DFT results

Zn2Cd2SSeTe2 (Pm) was studied in r2SCAN (remark: doubtful: it includes the strain energy of another functional's geometry), where its ΔE_mix vs. R3m Cd₄SSeTe₂ and R3m Zn₄SSeTe₂ equals 13.93 meV per atom.